Simulation summary

[r2SCAN] HgZn2O3 in Fdd2, No. 43, substitutional gallium on the zinc site (Ga_{Zn}) (site 1 of 3), 1 in 8: cell length a = 6.734 Å, b = 20.32 Å, lattice parameter c = 9.450 Å, average nearest-neighbor distance at the 4-coordinate dopant site = 1.882 Å, change in average atomic volume = 0.227 %
[MGGAC] Hf3IrAl3Si2 (10-10) in P-62m, No. 189, 17.0 Å film: E_vac − EF = 3.68 eV
[EAM (force field)] MgPdAg4Au2 in Fmmm, No. 69: V/N = 17.1 Å³/atom
[HSE06] CaLa2O4 in Fd-3m, No. 227: calculated widest band gap in the vicinity of the Fermi level = 5.286 eV, calculated electronic gap between occupied and empty levels = 5.286 eV
[SevenNet-0 (machine-learned potential)] InGa3Sb4 in Pm-3m, No. 221: Debye characteristic temperature from elastic data = 193.3 K
[r2SCAN+SOC] BaIrP in P213, No. 198, substitutional carbon on the phosphorus site (C_{P}), 1 in 16: N(E) within ~0.4 eV of EF = 0.349 states/eV per atom
[PBEsol] Pt2Ag3 in I4/mmm, (101) surface, 11.0 Å film: surface energy per unit area = 1.46 J/m2
[r2SCAN+rVV10] CaMnF6 in R-3, No. 148, substitutional tin on the calcium site (Sn_{Ca}), 1 in 4: M_tot per cell = 14 μB, largest local spin magnetic moment μ_spin = 3.135 μB